compound & symmetry & system & functional & remark & result \\
\hline
Al5P4Sb & Cm & - & DFT-PBEsol & - & formation energy -0.45 eV per atom \\
Ac₃LuO₆ & Cm & - & optB88-vdW & doubtful: it includes the strain energy of another functional's geometry & mixing enthalpy with respect to P3̄m1 Ac₂O₃ and P3̄m1 Lu₂O₃ 49.45 meV atom⁻¹ \\
Cs₂IF & P4/mmm & - & GW (G0W0 from r²SCAN) & - & theoretical band gap 6.50 eV \\
Ag₂CdSnSTe₃ & Cm & [010] axis strained uniaxially by -1% & DFT-r2SCAN & - & volume per atom 31.2 Å^3/atom \\